With DFT (r2SCAN), we obtain for BaAlSi₅O₂N₇ in #1 a volume per atom of 12.2 Å3/atom.
With DFT (r2SCAN), we obtain for Mg₂Ge₂AsP₃ in #5 a ΔEf of -0.39 eV/atom.
Calculations on an intermetallic Fe₂Pt(1 1 0) slab in #227 with DFT (r2SCAN) yield a γ_surf of 2.09 J/m².
With DFT (r2SCAN), we obtain for the (1 1 2) surface of yttrium protactinium oxide (YPaO₄) in #141 a valence band maximum below the vacuum level of 6.60 eV.
With r2SCAN+rVV10, we obtain for Rb₂SiS₃ in #12 a calculated energy gap of 3.21 eV.
With the RPA on formation and cohesion (on r2SCAN's orbitals), we obtain for In₄AsS₃ in #139 a RPA cohesive energy of 3.08 eV/atom.
With DFT (r2SCAN), we obtain for an intermetallic V₅Co(0 3 1) slab in #65 an electron work function of 3.78 eV.
Calculations on lithium bismuth telluride (Li₂BiTe₃) in #2 with the RPA on the volume (on r2SCAN's orbitals) yield a RPA equilibrium volume of 29.76 Å3/atom.
Calculations on sodium gadolinium titanium oxide (NaGdTiO₄) in #57 with r2SCAN+U (remark: not an altermagnet) yield a current spin polarization along the optimal direction of 0.00 %, a maximal altermagnetic spin-splitting energy of 0.00 eV and an average AM spin splitting of 0.000 eV.
Calculations on Li2Ba2Tl in C2/c with DFT (r2SCAN) yield a ΔEf of -0.25 eV/atom.
Calculations on intermetallic ZrTi₂ in #191 with r2SCAN+DMFT at 600 K with a fixed double counting, paramagnetic yield a paramagnetic DMFT band gap of 0.0 eV and a DFT+DMFT mass enhancement factor of 1.17.
With DFT (r2SCAN), we obtain for antifluorite K₂Te a magnetization M of 0.00 μB/atom.